Calculations on a surface Al atom (bonded to 3 O, and to N of the adsorbate; 2.2 Å below the adsorbate-free surface's top heavy atom) beside the adsorbed product of the step O-H* + Zr(NMe2)4 → O-Zr(NMe2)3* + HNMe2 on chlorinated alpha-Al2O3 (0001) with 5.1 terminal Cl per nm² plus 5.1 bridging OH per nm² (surface coverage 0.73 nm⁻²) with r2SCAN on r2SCAN+rVV10 geometries (remark: the product may have lower forms) yield a ground-state QTAIM charge of Al of 2.46 e and an Al Bader charge (core-hole state, incl. hole charge) of 2.91 e. Calculations on an Al atom (in C2H8AlN2; bonded to N and C, and to 2 N of the surface) of the adsorbed product of the step N-AlEt2* + N2H4 → N-AlEt(NHNH2)* + C2H6 (earlier: AlEt3 monomer binds at N-H and loses Et as C2H6) on AlN(10-10) with one NH2 on each surface Al atom and one H on each surface N atom (surface coverage 1.08 nm⁻²) with r2SCAN on r2SCAN+rVV10 geometries (remark: the product may have lower forms) yield a ground-state QTAIM charge of Al of 2.37 e, an Al Bader charge (core-hole state, incl. hole charge) of 2.57 e and a ΔN_Bader of the adsorbate (core-hole state minus ground state, overestimates charge transfer) of 0.38. With r2SCAN on r2SCAN+rVV10 geometries, we obtain for a surface Al atom (bonded to H and 9 Al; level with the adsorbate-free surface's top heavy atom) beside the adsorbed product of the step B2H6 → H* + B2H5* (B2H6 dissociates at its B-H bond) on adsorbate-free Al(111) (surface coverage 0.91 nm⁻²) (remark: the product may have lower forms) a ground-state QTAIM charge of Al of 0.37 e and an Al Bader charge (core-hole state, incl. hole charge) of -1.01 e. Calculations on a defect pair of aluminum replacing zinc and indium replacing zinc (Al_{Zn}–In_{Zn}) in cubic ZnSe (charge 0, atom: Al with 4 Se at 2.45 to 2.58 Å and 1 In at 2.76 Å, part of the defect) with DFT-r2SCAN yield an Al Bader charge q (ground state) of 2.08 e. With DFT-r2SCAN, we obtain for Al interstitial in a-GeS2 (for q = +3, averaged over cells with only the lowest-energy site of each counted) (remark: a learned potential made the glass; charge or spin leaves the guest in some cells; the guest binds to a flaw of the glass in some cells) a Bader partial charge of aluminum of 2.35 e and a total magnetic moment of 0.0 Bohr magnetons. Calculations on a defect pair of aluminum replacing zirconium and tungsten replacing hafnium (Al_{Zr}–W_{Hf}) in HfZrO4 (Pc) (polar orthorhombic phase, Hf and Zr in alternate (001) planes, charge +1, atom: Al with 6 O at 1.90 to 2.10 Å, part of the defect) with DFT-r2SCAN yield an Al Bader charge q (ground state) of 2.52 e.